At the PET-OMat-S (machine-learned potential) level, the (111) surface of L12 Pt3Zn (space group Pm-3m) (4.5 Å film) shows a surface energy per unit area of 1.4 J m-2.

At the PBE level, the (11-20) surface of ferroelectric LiTaO3 (space group R3c) (7.7 Å film) (remark: doubtful: it includes the strain energy of another functional's geometry) shows a surface energy per unit area of 1.4 J m-2.